Simulation summary

When SrCa2Al4 (space group Immm, #71) is calculated with DFT (r2SCAN), the number of electrons in occupied 3p states per Al atom is 2.7 and the centroid of the occupied Al 3p PDOS (E_F = 0) is -1.82 eV.

When CdTe (space group P6422) is calculated with r2SCAN+rVV10, the number of electrons in occupied 4d states per Cd atom is 10, the centroid of the occupied Cd 4d PDOS (E_VBM = 0) is -8.66 eV, the number of electrons in occupied 5s states per Te atom is 1.9, the centroid of the occupied Te 5s PDOS (E_VBM = 0) is -10.99 eV, the number of electrons in occupied 5p states per Te atom is 5.0 and the centroid of the occupied Te 5p PDOS (E_VBM = 0) is -2.25 eV.

We ran r2SCAN+rVV10 on Sr2GeTeSe5 (space group Cmc21, #36) and found that its number of electrons in occupied 4s states per Ge atom is 1.5, its centroid of the occupied Ge 4s PDOS (E_F = 0) is -8.95 eV, its number of electrons in occupied 4p states per Ge atom is 2.3, its number of electrons in occupied 5s states per Te atom is 1.9, its centroid of the occupied Te 5s PDOS (E_F = 0) is -11.87 eV and its number of electrons in occupied 5p states per Te atom is 3.5.

We ran DFT (r2SCAN) on SrMgPt2Al (space group I-4m2) and found that its number of electrons in occupied 5d states per Pt atom is 9.3, its centroid of the occupied Pt 5d PDOS (E_F = 0) is -3.42 eV, its number of electrons in occupied 3p states per Al atom is 2.4 and its centroid of the occupied Al 3p PDOS (E_F = 0) is -3.41 eV.

We ran DFT (r2SCAN) on Mn5Al (space group C2/m) and found that its number of electrons in occupied 3d states per Mn atom is 5.6, its centroid of the occupied Mn 3d PDOS (E_F = 0) is -3.45 eV, its number of electrons in occupied 3p states per Al atom is 3.1 and its centroid of the occupied Al 3p PDOS (E_F = 0) is -3.46 eV.

We ran r2SCAN+rVV10 on Sr3Mg2Bi4 (space group C2/m, #12) and found that its number of electrons in occupied 6s states per Bi atom is 1.8, its centroid of the occupied Bi 6s PDOS (E_F = 0) is -10.40 eV, its number of electrons in occupied 6p states per Bi atom is 4.6 and its centroid of the occupied Bi 6p PDOS (E_F = 0) is -1.83 eV.

When La8Ru2Ir3 (space group C2/m, #12) is calculated with DFT (r2SCAN), the number of electrons in occupied 5d states per Ir atom is 8.0 and the centroid of the occupied Ir 5d PDOS (E_F = 0) is -2.60 eV.

We ran r2SCAN+rVV10 on HgSbAs (space group P3m1, #156) and found that its number of electrons in occupied 4s states per As atom is 1.8, its centroid of the occupied As 4s PDOS (E_F = 0) is -11.06 eV, its number of electrons in occupied 4p states per As atom is 3.6 and its centroid of the occupied As 4p PDOS (E_F = 0) is -3.63 eV.

When Ag4Zn2Ga (space group Cmmm, #65) is calculated with DFT (r2SCAN), the number of electrons in occupied 4d states per Ag atom is 9.8, the centroid of the occupied Ag 4d PDOS (E_F = 0) is -4.99 eV, the number of electrons in occupied 3d states per Zn atom is 10, the centroid of the occupied Zn 3d PDOS (E_F = 0) is -7.70 eV, the number of electrons in occupied 4s states per Ga atom is 1.5 and the centroid of the occupied Ga 4s PDOS (E_F = 0) is -6.78 eV.

We ran DFT (r2SCAN) on Eu3Sb5O12 (space group I-43m, #217) and found that its number of electrons in occupied 5p states per Sb atom is 1.6, its centroid of the occupied Sb 5p PDOS (E_VBM = 0) is -3.39 eV, its number of electrons in occupied 2p states per O atom is 4.9 and its centroid of the occupied O 2p PDOS (E_VBM = 0) is -2.89 eV.

When CrNi15Ge4 (space group P4/mmm, #123) is calculated with DFT (r2SCAN), the number of electrons in occupied 4p states per Ge atom is 3.1 and the centroid of the occupied Ge 4p PDOS (E_F = 0) is -4.99 eV.

We ran DFT (r2SCAN) on TaVSi (space group P-62m) and found that its number of electrons in occupied 5d states per Ta atom is 4.2, its centroid of the occupied Ta 5d PDOS (E_F = 0) is -2.77 eV, its number of electrons in occupied 3d states per V atom is 4.0, its centroid of the occupied V 3d PDOS (E_F = 0) is -1.95 eV, its number of electrons in occupied 3p states per Si atom is 3.0 and its centroid of the occupied Si 3p PDOS (E_F = 0) is -3.95 eV.

When Zr4RhBi2 (space group I4/mcm, #140) is calculated with DFT (r2SCAN), the number of electrons in occupied 6p states per Bi atom is 3.7 and the centroid of the occupied Bi 6p PDOS (E_F = 0) is -2.81 eV.

We ran DFT (r2SCAN) on La6AuGe2 (space group Immm, #71) and found that its number of electrons in occupied 5d states per La atom is 2.2, its centroid of the occupied La 5d PDOS (E_F = 0) is -1.44 eV, its number of electrons in occupied 4f states per La atom is 0.1, its centroid of the occupied La 4f PDOS (E_F = 0) is -1.22 eV, its number of electrons in occupied 5d states per Au atom is 9.5 and its centroid of the occupied Au 5d PDOS (E_F = 0) is -4.68 eV.

We ran r2SCAN+rVV10 on C22H30O4S2Si2 (space group P-1, #2) and found that its number of electrons in occupied 1s states per H atom is 0.7, its centroid of the occupied H 1s PDOS (E_VBM = 0) is -5.47 eV, its number of electrons in occupied 3p states per Si atom is 1.9, its centroid of the occupied Si 3p PDOS (E_VBM = 0) is -4.31 eV, its number of electrons in occupied 2p states per C atom is 3.1 and its centroid of the occupied C 2p PDOS (E_VBM = 0) is -4.08 eV.

We ran DFT (r2SCAN) on Ti4C2PS (space group P-6m2) and found that its number of electrons in occupied 3p states per S atom is 4.6 and its centroid of the occupied S 3p PDOS (E_F = 0) is -5.00 eV.

We ran DFT (r2SCAN) on FeSbS (space group P21/c, #14) and found that its number of electrons in occupied 3p states per S atom is 4.4 and its centroid of the occupied S 3p PDOS (E_VBM = 0) is -4.69 eV.

We ran r2SCAN+rVV10 on BCl3 (space group P63/m, #176) and found that its number of electrons in occupied 2p states per B atom is 2.1, its number of electrons in occupied 3p states per Cl atom is 5.2 and its centroid of the occupied Cl 3p PDOS (E_VBM = 0) is -1.88 eV.

We ran DFT (r2SCAN) on Sc2MnGa3 (space group Fmmm, #69) and found that its number of electrons in occupied 3d states per Sc atom is 1.9, its centroid of the occupied Sc 3d PDOS (E_F = 0) is -1.85 eV, its number of electrons in occupied 3d states per Mn atom is 5.6, its centroid of the occupied Mn 3d PDOS (E_F = 0) is -3.05 eV, its number of electrons in occupied 4s states per Ga atom is 1.1 and its centroid of the occupied Ga 4s PDOS (E_F = 0) is -6.92 eV.

When Hf2BBi (space group R-3m, #166) is calculated with DFT (r2SCAN), the number of electrons in occupied 6p states per Bi atom is 3.5 and the centroid of the occupied Bi 6p PDOS (E_F = 0) is -3.38 eV.

When Sr2Cu4AgGe3 (space group P-4m2, #115) is calculated with DFT (r2SCAN), the number of electrons in occupied 4p states per Ge atom is 3.6 and the centroid of the occupied Ge 4p PDOS (E_F = 0) is -2.59 eV.

When C10H24Br6Ga2P2 (space group P-1, #2) is calculated with r2SCAN+rVV10, the number of electrons in occupied 4s states per Ga atom is 1.0, the centroid of the occupied Ga 4s PDOS (E_VBM = 0) is -6.65 eV, the number of electrons in occupied 4p states per Ga atom is 1.7, the number of electrons in occupied 2p states per C atom is 3.4, the number of electrons in occupied 3p states per P atom is 2.9 and the number of electrons in occupied 1s states per H atom is 0.7.

When CeAmZr2O7 (space group Imma, #74) is calculated with r2SCAN+U, the number of electrons in occupied 5f states per Am atom is 6.3, the centroid of the occupied Am 5f PDOS (E_VBM = 0) is -1.30 eV, the number of electrons in occupied 4d states per Zr atom is 1.7, the centroid of the occupied Zr 4d PDOS (E_VBM = 0) is -5.42 eV, the number of electrons in occupied 2p states per O atom is 4.9 and the centroid of the occupied O 2p PDOS (E_VBM = 0) is -4.42 eV.

When CuP15 (space group P-1, #2) is calculated with r2SCAN+rVV10, the number of electrons in occupied 3d states per Cu atom is 9.7, the centroid of the occupied Cu 3d PDOS (E_VBM = 0) is -2.53 eV, the number of electrons in occupied 3p states per P atom is 3.3 and the centroid of the occupied P 3p PDOS (E_VBM = 0) is -4.18 eV.

We ran DFT (r2SCAN) on Rh3Te2 (space group Ibam, #72) and found that its number of electrons in occupied 4d states per Rh atom is 8.4, its centroid of the occupied Rh 4d PDOS (E_F = 0) is -2.41 eV, its number of electrons in occupied 5s states per Te atom is 1.7, its centroid of the occupied Te 5s PDOS (E_F = 0) is -12.53 eV, its number of electrons in occupied 5p states per Te atom is 3.9 and its centroid of the occupied Te 5p PDOS (E_F = 0) is -4.81 eV.

When Sc2Rh5CuSi2 (space group P4/mbm, #127) is calculated with DFT (r2SCAN), the number of electrons in occupied 3p states per Si atom is 2.8 and the centroid of the occupied Si 3p PDOS (E_F = 0) is -4.52 eV.

When Zn2VO4(OH) (space group Pnma, #62) is calculated with DFT (r2SCAN), the number of electrons in occupied 3d states per Zn atom is 9.9, the centroid of the occupied Zn 3d PDOS (E_VBM = 0) is -4.37 eV, the number of electrons in occupied 3d states per V atom is 2.9, the centroid of the occupied V 3d PDOS (E_VBM = 0) is -3.44 eV, the number of electrons in occupied 2p states per O atom is 5.0 and the centroid of the occupied O 2p PDOS (E_VBM = 0) is -2.87 eV.

When Mn3Se2S2 (space group P-1) is calculated with DFT (r2SCAN), the number of electrons in occupied 3d states per Mn atom is 5.3, the centroid of the occupied Mn 3d PDOS (E_F = 0) is -3.28 eV, the number of electrons in occupied 4p states per Se atom is 4.8, the centroid of the occupied Se 4p PDOS (E_F = 0) is -3.13 eV, the number of electrons in occupied 3p states per S atom is 4.9 and the centroid of the occupied S 3p PDOS (E_F = 0) is -3.42 eV.

We ran DFT (r2SCAN) on Sr3Sc2TeO9 (space group P-3m1, #164) and found that its number of electrons in occupied 2p states per O atom is 5.1 and its centroid of the occupied O 2p PDOS (E_VBM = 0) is -2.22 eV.

We ran r2SCAN+U on Ba2CeReO6 (space group C2/m, #12) and found that its number of electrons in occupied 5d states per Re atom is 4.5, its centroid of the occupied Re 5d PDOS (E_VBM = 0) is -4.24 eV, its number of electrons in occupied 2p states per O atom is 4.9 and its centroid of the occupied O 2p PDOS (E_VBM = 0) is -4.53 eV.

We ran r2SCAN+rVV10 on CsNbSBr4 (space group C2, #5) and found that its number of electrons in occupied 5p states per Cs atom is 6.0, its centroid of the occupied Cs 5p PDOS (E_VBM = 0) is -6.68 eV, its number of electrons in occupied 4d states per Nb atom is 3.7, its number of electrons in occupied 3p states per S atom is 4.3, its centroid of the occupied S 3p PDOS (E_VBM = 0) is -1.61 eV and its number of electrons in occupied 4p states per Br atom is 5.4.

We ran DFT (r2SCAN) on Fr3La(PO4)2 (space group P-3m1, #164) and found that its number of electrons in occupied 2p states per O atom is 5.0 and its centroid of the occupied O 2p PDOS (E_VBM = 0) is -2.13 eV.